Computed values

When the isolated neutral Mn–Cu diatomic system (lowest electronic state found, relative to the separate atoms) is calculated with scalar-relativistic ωB97M-V (remark: not checked against measurements), the interaction energy at a separation of 2 Å is -0.089 eV and the interaction energy at a separation of 2.2 Å is -0.729 eV.
We ran PBEsol on polar orthorhombic (Pca21) Hf0.5Zr0.5O2 with Sr on 3.12% of the cation sites and compensating vacancies on 1.56% of the O sites ((001) film at +1% biaxial strain, one quasi-random Zr16Hf15SrO63 cell, single domain, axis 1 the long one and 3 along the polarization as counted from fluorite) (remark: not checked against measurements) and found that its piezoelectric coefficient e33 is -1.67 C/m², its piezoelectric coefficient e31 is -1.93 C/m², its piezoelectric coefficient e32 is -1.73 C/m², its piezoelectric coefficient e15 is -0.38 C/m² and its piezoelectric coefficient e24 is 0.57 C/m².